Simulation summary

1. ordered Sn$_{0.5}$Si$_{0.5}$O$_{2}$ (P2$_{1}$/c), +1.2% equibiaxial strain in (001): PBEsol hole mass (harmonic mean over directions) 1.439 m_e, energy relative to the unstrained cell 3.106 meV/atom, mean in-plane stress, positive in tension 4.516 GPa